Calculated properties

Formula  Space group  System  Functional  Calculated band gap [eV]
MnFe₄Pt₃Pd₄  Pmmm, #47  in the unit cell of MnFe₄Pt₃Ni₄  HSE06  0.00